Calculated properties

When a surface Al atom (bonded to 5 O, and to O of the adsorbate; 2.0 Å below the adsorbate-free surface's top heavy atom) beside intact adsorbed MeOH on a-Al2O3 (7.2 OH/nm²) (θ = 0.90 nm⁻²) is calculated with r2SCAN+rVV10 (remark: one small patch, and a learned potential made the glass; the surface is metastable, as it has a lower form), the shortest bond length Al-O is 1.83 Å, the longest bond length Al-O is 2.05 Å and the bond length Al-O (to the adsorbate) is 1.98 Å.